Calculated properties

formula, system, method, "nearest-neighbour Br–Ca distance, charge state -1 [Å]", "off-center distance of the Br dopant, charge state -1 [Å]"
cubic calcium difluoride, bromine substitutional on fluorine (BrF), r²SCAN, 2.62, 0.27